crystal  system  method  remark  ΔE<sub>seg</sub> (bulk Ir substitutional reference, negative = exothermic segregation) [eV]
Ru at the Σ9 symmetric tilt grain boundary with [1-10] tilt axis and (114) habit plane in fcc Ir  substituting for Ir 3.0 Å from the boundary plane, one solute atom per 1.25 nm²  r2SCAN meta-GGA  this method missed its lab check  0.07